Simulation summary

DD-PBE0 on HSE06 geometries run on zinc-blende GaAs (F-43m), Mg on Ga's site next to a vacancy of As, charge +1, spin 1/2, about C3v symmetry, nucleus: As with 4 Ga at 2.43 to 2.49 Å, 2.43 Å from the atom with the most spin, mean of 3 alike (remark: this charge is never the stable one; not fully relaxed) finished: arsenic-75 quadrupolar coupling constant C_Q = 36.0 MHz, net spin within the atom's Voronoi cell = 0.016 electrons